Simulation summary

Crystal  Space group  Case  Functional  Result
Cs3InAs2  P21/c  temperature: 300  Boltzmann equation in PET-MAD, on a structure that the potential relaxed and DFT didn't  average phonon linewidth-to-frequency ratio at room temperature from the Boltzmann transport equation with a machine-learned interatomic potential 10.90 %
ZnV2O6  C2/m, No. 12  temperature: 300  Boltzmann equation in PET-MAD, on a structure that the potential relaxed and DFT didn't  average phonon linewidth-to-frequency ratio at room temperature from the Boltzmann transport equation with a machine-learned interatomic potential 12.82 %
CsTlSnSiTe4  P21/c  temperature: 300  Boltzmann equation in PET-MAD, on a structure that the potential relaxed and DFT didn't  average phonon linewidth-to-frequency ratio at room temperature from the Boltzmann transport equation with a machine-learned interatomic potential 14.31 %
CsPuO4  P21/c, No. 14  temperature: 300  Boltzmann equation in PET-OMat, on a structure that the potential relaxed and DFT didn't  average phonon linewidth-to-frequency ratio at room temperature from the Boltzmann transport equation with a machine-learned interatomic potential 4.23 %; coherence fraction κ_C/κ_L at room temperature (MLIP, BTE) 24.00 %; four-phonon scattering rate normalized to the total rate for heat-carrying phonons at room temperature (BTE with MLP force constants) 19.5 %; mean free path above which phonons carry half of the heat at room temperature (Boltzmann transport, machine-learned potential) 1.9 nm
Pb3BiNiNb3O13  P1, No. 1  temperature: 300  Boltzmann equation in PET-OMat, on a structure that the potential relaxed and DFT didn't  average phonon linewidth-to-frequency ratio at room temperature from the Boltzmann transport equation with a machine-learned interatomic potential 6.80 %; coherence fraction κ_C/κ_L at room temperature (MLIP, BTE) 62.00 %; four-phonon scattering rate normalized to the total rate for heat-carrying phonons at room temperature (BTE with MLP force constants) 14.0 %; mean free path above which phonons carry half of the heat at room temperature (Boltzmann transport, machine-learned potential) 1.0 nm
Cs4Si4Te3S7  P213, No. 198  temperature: 300  Boltzmann equation in PET-MAD, on a structure that the potential relaxed and DFT didn't  average phonon linewidth-to-frequency ratio at room temperature from the Boltzmann transport equation with a machine-learned interatomic potential 8.74 %
K6Mg3As4S12  I-43d, No. 220  temperature: 300  Boltzmann equation in PET-MAD, on a structure that the potential relaxed and DFT didn't  average phonon linewidth-to-frequency ratio at room temperature from the Boltzmann transport equation with a machine-learned interatomic potential 20.03 %
Cs3MnWO8  R3m, No. 160  temperature: 300  Boltzmann equation in PET-MAD, on a structure that the potential relaxed and DFT didn't  average phonon linewidth-to-frequency ratio at room temperature from the Boltzmann transport equation with a machine-learned interatomic potential 42.69 %
Cs2MgHg2Te4  Ibam, No. 72  temperature: 300  Boltzmann equation in PET-MAD, on a structure that the potential relaxed and DFT didn't  average phonon linewidth-to-frequency ratio at room temperature from the Boltzmann transport equation with a machine-learned interatomic potential 15.11 %
Lu3MgAs3Te  I-43m, No. 217  temperature: 300  Boltzmann equation in PET-MAD, on a structure that the potential relaxed and DFT didn't  average phonon linewidth-to-frequency ratio at room temperature from the Boltzmann transport equation with a machine-learned interatomic potential 1.16 %; coherence fraction κ_C/κ_L at room temperature (MLIP, BTE) 5.50 %; four-phonon scattering rate normalized to the total rate for heat-carrying phonons at room temperature (BTE with MLP force constants) 4.2 %
K2ZnV2O7  P42/mnm, No. 136  temperature: 300  Boltzmann equation in PET-MAD, on a structure that the potential relaxed and DFT didn't  average phonon linewidth-to-frequency ratio at room temperature from the Boltzmann transport equation with a machine-learned interatomic potential 11.82 %
langasite-type Ba3Fe3TaSi2O14  -  temperature: 300  Boltzmann equation in PET-OMat, on a structure that the potential relaxed and DFT didn't  average phonon linewidth-to-frequency ratio at room temperature from the Boltzmann transport equation with a machine-learned interatomic potential 3.67 %; coherence fraction κ_C/κ_L at room temperature (MLIP, BTE) 25.72 %; four-phonon scattering rate normalized to the total rate for heat-carrying phonons at room temperature (BTE with MLP force constants) 6.9 %; mean free path above which phonons carry half of the heat at room temperature (Boltzmann transport, machine-learned potential) 18.3 nm
ZnHF  Pmn21, No. 31  temperature: 300  Boltzmann equation in PET-MAD, on a structure that the potential relaxed and DFT didn't  average phonon linewidth-to-frequency ratio at room temperature from the Boltzmann transport equation with a machine-learned interatomic potential 12.70 %
DyTaN2  P63/mmc, No. 194  temperature: 300  Boltzmann equation in PET-OMat, on a structure that the potential relaxed and DFT didn't  average phonon linewidth-to-frequency ratio at room temperature from the Boltzmann transport equation with a machine-learned interatomic potential 0.50 %; coherence fraction κ_C/κ_L at room temperature (MLIP, BTE) 0.20 %; four-phonon scattering rate normalized to the total rate for heat-carrying phonons at room temperature (BTE with MLP force constants) 9.9 %; mean free path above which phonons carry half of the heat at room temperature (Boltzmann transport, machine-learned potential) 123.9 nm
CdZnC2N4  P2/m  temperature: 300  Boltzmann equation in PET-MAD, on a structure that the potential relaxed and DFT didn't  average phonon linewidth-to-frequency ratio at room temperature from the Boltzmann transport equation with a machine-learned interatomic potential 12.53 %
pyrochlore Gd2Ge2O7  -  temperature: 300  Boltzmann equation in PET-OMat, on a structure that the potential relaxed and DFT didn't  average phonon linewidth-to-frequency ratio at room temperature from the Boltzmann transport equation with a machine-learned interatomic potential 2.83 %; coherence fraction κ_C/κ_L at room temperature (MLIP, BTE) 14.96 %; four-phonon scattering rate normalized to the total rate for heat-carrying phonons at room temperature (BTE with MLP force constants) 11.9 %; mean free path above which phonons carry half of the heat at room temperature (Boltzmann transport, machine-learned potential) 27.3 nm